Computed values

Calculations on Hf3ZrFe4 (I4/mmm) (I4/mmm order with 50% unlike pairs) with DFT (r2SCAN) yield a density of states within about 0.4 eV of the Fermi level of 0.442 states/eV per atom and an energy relative to the P4/mmm order of 0.637 meV/atom.
With hybrid DFT (HSE06), we obtain for ScV2Ga4 (I4/mmm) a bulk modulus of 133 GPa.